Calculated properties

At the r2SCAN with HSE06 band edges level, interstitial Cu in AgPO3 in P21/c (remark: further charges may be stable) shows an unpaired-electron count n_unp at a net charge of +1 of 0.00 and an unpaired-electron count n_unp at a net charge of 0 of 1.
At the r2SCAN+rVV10 with HSE06 band edges level, Si-site Fe in ordered SiSe1.5S0.5 in Cm, monoclinic (remark: further charges may be stable) shows an unpaired-electron count n_unp at a net charge of +1 of 3, an unpaired-electron count n_unp at a net charge of 0 of 4 and an unpaired-electron count n_unp at a net charge of -1 of 5.
According to r2SCAN with HSE06 band edges, H on a lattice site in diamond cubic silicon has an unpaired-electron count n_unp at a net charge of +1 of 0.00, an unpaired-electron count n_unp at a net charge of 0 of 1 and an unpaired-electron count n_unp at a net charge of -1 of 0.00.
At the r2SCAN+rVV10 with HSE06 band edges level, Cu in an interstitial position in indium(III) bromide in R-3, rhombohedral (remark: further charges may be stable) shows an unpaired-electron count n_unp at a net charge of +2 of 1, an unpaired-electron count n_unp at a net charge of +1 of 0.00 and an unpaired-electron count n_unp at a net charge of 0 of 1.
According to r2SCAN with HSE06 band edges, a Hf-on-Cu antisite defect in Cu2HfTe3 in C2/m, monoclinic (atomic position 4i: 0.05, 0, 0.15) (remark: further charges may be stable) has an unpaired-electron count n_unp at a net charge of +2 of 1 and an unpaired-electron count n_unp at a net charge of +1 of 2.
At the r2SCAN with HSE06 band edges level, Sn-site Al in MgSn2O5 in Cmcm, orthorhombic shows an unpaired-electron count n_unp at a net charge of +1 of 0.00, an unpaired-electron count n_unp at a net charge of 0 of 1 and an unpaired-electron count n_unp at a net charge of -1 of 0.00.
At the r2SCAN with HSE06 band edges level, Cr-site P in RbGaCr2O8 in C2/m, monoclinic shows an unpaired-electron count n_unp at a net charge of 0 of 1 and an unpaired-electron count n_unp at a net charge of -1 of 0.00.
At the r2SCAN+rVV10 with HSE06 band edges level, Zr-site vanadium in Ba2ZrS4 in I4/mmm, tetragonal (remark: The perfect crystal gains by a distortion that a defect or a carrier set off in another calculation, so it is probably unstable at 0 K, and these numbers are for the undistorted form) shows an unpaired-electron count n_unp at a net charge of +1 of 0.00, an unpaired-electron count n_unp at a net charge of 0 of 1 and an unpaired-electron count n_unp at a net charge of -1 of 2.
At the r2SCAN+rVV10 with HSE06 band edges level, Zn-site Li in Zn3In2Se6 in R3, rhombohedral (remark: further charges may be stable) shows an unpaired-electron count n_unp at a net charge of 0 of 1 and an unpaired-electron count n_unp at a net charge of -1 of 0.00.
According to r2SCAN with HSE06 band edges, Se-site N in Ba2B4Se13 in P21/c, monoclinic (4e (0.09, 0.12, 0.49)) has an unpaired-electron count n_unp at a net charge of +1 of 0.00, an unpaired-electron count n_unp at a net charge of 0 of 1 and an unpaired-electron count n_unp at a net charge of -1 of 0.00.
At the r2SCAN with HSE06 band edges level, Se on Sb's site in Hf2ZrPt4Sb4 in I-42m (site 4c at 0 0.5 0) (remark: further charges may be stable) shows an unpaired-electron count n_unp at a net charge of +1 of 0.00 and an unpaired-electron count n_unp at a net charge of 0 of 1.
According to r2SCAN with HSE06 band edges, Mg-site Co in BaSr2MgSi2O8 in P-3m1, trigonal (remark: further charges may be stable) has an unpaired-electron count n_unp at a net charge of +1 of 4, an unpaired-electron count n_unp at a net charge of 0 of 3 and an unpaired-electron count n_unp at a net charge of -1 of 2.
According to r2SCAN with HSE06 band edges, Zn-site Li in ZnAl2GeN4 in I-42m, tetragonal (remark: further charges may be stable) has an unpaired-electron count n_unp at a net charge of 0 of 1 and an unpaired-electron count n_unp at a net charge of -1 of 0.00.
At the r2SCAN with HSE06 band edges level, interstitial O in delafossite AgScO2 in R-3m (remark: further charges may be stable) shows an unpaired-electron count n_unp at a net charge of +1 of 1, an unpaired-electron count n_unp at a net charge of 0 of 2, an unpaired-electron count n_unp at a net charge of -1 of 1 and an unpaired-electron count n_unp at a net charge of -2 of 0.00.
According to r2SCAN+rVV10 with HSE06 band edges, S vacancy in Mo2SeS3 in P-6m2 (site 2g at 0 0 0.31) has an unpaired-electron count n_unp at a net charge of 0 of 0.00, an unpaired-electron count n_unp at a net charge of -1 of 1 and an unpaired-electron count n_unp at a net charge of -2 of 0.00.
At the r2SCAN with HSE06 band edges level, N on S's site in RhSnS in P21/c shows an unpaired-electron count n_unp at a net charge of +1 of 0.00, an unpaired-electron count n_unp at a net charge of 0 of 1 and an unpaired-electron count n_unp at a net charge of -1 of 0.00.
At the r2SCAN with HSE06 band edges level, O-site C in B-tantala (at (0.11, 0.45, 0.97), Wyckoff 8f) shows an unpaired-electron count n_unp at a net charge of +4 of 0.00, an unpaired-electron count n_unp at a net charge of +2 of 0.00, an unpaired-electron count n_unp at a net charge of +1 of 1, an unpaired-electron count n_unp at a net charge of 0 of 0.00 and an unpaired-electron count n_unp at a net charge of -2 of 0.00.
At the r2SCAN with HSE06 band edges level, Mg-site Cr in Mg4TiN4 in P-1, triclinic (atomic position 2i: 0.25, 0.74, 0.5) shows an unpaired-electron count n_unp at a net charge of +3 of 1, an unpaired-electron count n_unp at a net charge of +2 of 2, an unpaired-electron count n_unp at a net charge of +1 of 3 and an unpaired-electron count n_unp at a net charge of 0 of 4.
According to r2SCAN+rVV10 with HSE06 band edges, N-site O in C6H4Ag2N8 in Pna21, orthorhombic (Wyckoff site 4a, x = 0.15, y = 0.28, z = 0.47) has an unpaired-electron count n_unp at a net charge of +1 of 0.00, an unpaired-electron count n_unp at a net charge of 0 of 1 and an unpaired-electron count n_unp at a net charge of -1 of 0.00.
At the r2SCAN with HSE06 band edges level, an Al interstitial in GaAl2N3 in Cc, monoclinic shows an unpaired-electron count n_unp at a net charge of +3 of 0.00, an unpaired-electron count n_unp at a net charge of +1 of 0.00 and an unpaired-electron count n_unp at a net charge of 0 of 1.
According to r2SCAN with HSE06 band edges, Al-site Fe in Bi2Al4O9 in Pbam, orthorhombic (4e (0, 0, 0.26)) has an unpaired-electron count n_unp at a net charge of +2 of 3, an unpaired-electron count n_unp at a net charge of +1 of 4, an unpaired-electron count n_unp at a net charge of 0 of 5 and an unpaired-electron count n_unp at a net charge of -1 of 4.
According to r2SCAN+rVV10 with HSE06 band edges, Ga-site Si in Ba2YGaTe5 in Cmc21, orthorhombic (remark: further charges may be stable) has an unpaired-electron count n_unp at a net charge of +1 of 0.00 and an unpaired-electron count n_unp at a net charge of 0 of 1.
At the r2SCAN+rVV10 with HSE06 band edges level, Al-site Si in ordered In0.2Al0.8Sb in Imm2, orthorhombic (Wyckoff 4d, x = 0, y = 0.4, z = 1.0) shows an unpaired-electron count n_unp at a net charge of +1 of 0.00, an unpaired-electron count n_unp at a net charge of 0 of 1 and an unpaired-electron count n_unp at a net charge of -1 of 0.00.
According to r2SCAN with HSE06 band edges, a Be monovacancy in BeSiAsP in I212121, orthorhombic (remark: further charges may be stable) has an unpaired-electron count n_unp at a net charge of +2 of 0.00, an unpaired-electron count n_unp at a net charge of -1 of 1 and an unpaired-electron count n_unp at a net charge of -2 of 0.00.